Within HSE06+D3, C2H8CdI2N4Te2 in #14 is found to have an average first-shell bond length around the Te site of 2.108 angstrom. Within r²SCAN, Y5Te7 in #12 is found to have an average first-shell bond length around the Te site of 3.123 angstrom. Bi7SbTe12 in Pm was studied in r2SCAN+D3(BJ), where its average first-shell bond length around the Te site equals 3.127 angstrom. Within GGA-PBEsol, MnTiVTe4 in Cm (remark: not the ground state) is found to have an average first-shell bond length around the Te site of 2.739 angstrom. SnGeTe3 in P21/c was studied in r2SCAN+rVV10, where its average first-shell bond length around the Te site equals 2.617 angstrom. Within GGA-PBEsol, Cs2HgTe2 in C2/m is found to have an average first-shell bond length around the Te site of 2.616 angstrom. Within rVV10, CHN5Te3 in #9 is found to have an average first-shell bond length around the Te site of 2.222 angstrom. C8H7SbTe2 in #4 was studied in r2SCAN+D3(BJ), where its average first-shell bond length around the Te site equals 2.127 angstrom. Within rVV10, C16H8F2N2Te2 in #14 is found to have an average first-shell bond length around the Te site of 2.123 angstrom. Within HSE, CdSbTe2Cl in C2/m is found to have an average first-shell bond length around the Te site of 3.029 angstrom. Within r²SCAN, Ag6AsPTe8 in #6 (remark: doubtful: the result may have an error that comes from the set-up or the analysis) is found to have an average first-shell bond length around the Te site of 2.689 angstrom.